Calculated properties

According to r2SCAN+rVV10, LuY5Cu6Ge6 (No. 156) (spin-paired calculation) has a V/N of 18.6 A^3/atom. At the r2SCAN+rVV10 level, La4BiSbO10 (No. 4) (spin-paired calculation) shows a V/N of 15.1 A^3/atom. According to r2SCAN, SrNbN3 (Immm) has a V/N of 17.3 A^3/atom. According to r2SCAN+rVV10, CuInGe2P4 (No. 121) has a V/N of 20.4 A^3/atom. At the r2SCAN+U level, LiCuMnGeO4 (No. 82) shows a V/N of 11.7 A^3/atom. At the r2SCAN+U level, La2TbTiO6 (P21/c) shows a V/N of 14.0 A^3/atom. At the PBEsol level, YNb3C3 (Cm) shows a V/N of 13.5 A^3/atom. At the r2SCAN level, Hf2VAu (No. 129) shows a V/N of 18.7 A^3/atom. At the r2SCAN+U level, Cr5O12 (R-3) shows a V/N of 14.6 A^3/atom. According to r2SCAN+U+rVV10, Pb2TiO3 (I4mm) has a V/N of 16.0 A^3/atom. According to r2SCAN+rVV10, LiZn2AlTe4 (I-42m) has a V/N of 28.7 A^3/atom. At the r2SCAN+rVV10 level, RhO2 (P-3m1) shows a V/N of 11.1 A^3/atom. At the r2SCAN level, Nb4V2Si5 (No. 72) shows a V/N of 14.6 A^3/atom. At the r2SCAN+rVV10 level, NiCo3S4 (No. 160) shows a V/N of 14.7 A^3/atom. According to r2SCAN, L10 NiPt has a V/N of 13.2 A^3/atom. At the r2SCAN level, MgTa2Mn (P4/mmm) (no spin) shows a V/N of 16.9 A^3/atom.